Simulation summary

Task: estimate the r²SCAN result for the In_Ti defect in TiN in Fm-3m.
Answer: QTAIM atomic charge q(In) 1.73 e, μ(In) 0 Bohr magnetons and shortest In-N interatomic distance 2.19 Å

Q: What does r²SCAN give for vacancy-assisted indium migration in Re in P63/mmc (on the Re sublattice, in a pair with one Re vacancy)?
A: The Bader charge on In at the saddle point is 0.36 e, the magnetic moment of In at the transition state is 0 Bohr magnetons, the relaxation volume at the saddle point is 1.2 Å³ and the d_min(In-Re) at the TS is 2.77 Å.

Task: estimate the r²SCAN result for vacancy-assisted indium migration in NbC in Fm-3m (on the Nb sublattice, in a pair with one Nb vacancy).
Answer: Bader charge on In at the saddle point 0.76 e, magnetic moment of In at the transition state 0 Bohr magnetons, relaxation volume at the saddle point 6.8 Å³ and d_min(In-C) at the TS 2.21 Å